Computed values

Compound & Space group & System & Theory & Volume [Å^3/atom] \\
\hline
In2BiO2 & Fmmm & - & SevenNet-0 (machine-learned potential) & 19.2 \\
Sc₂NS & P6₃/mmc & - & LDA & 13.6 \\
Sc2SSe2 & Immm & +3% biaxial strain in the (001) plane & MS0 & 24.7 \\
PSF3 & Pmn21 & at 1.5 GPa & rVV10 & 16.4 \\
K₂CdSnS₄ & I4̄ & - & PET-OMat-S+D3(BJ) (machine-learned potential) & 28.0 \\
Rh₅Co & P4/mmm & under 1.5 GPa pressure & PET-OMat-S (machine-learned potential) & 13.4 \\
ordered Cd₀.₄Zn₀.₆S₀.₄Se₀.₆ & R3m & (112̄0) biaxial strain, ε = -1% & PET-OMAD-S (machine-learned potential) & 23.0 \\
CaAl2C2 & P-3m1 & -1.2% biaxial strain in the (0001) plane & mBEEF & 12.7 \\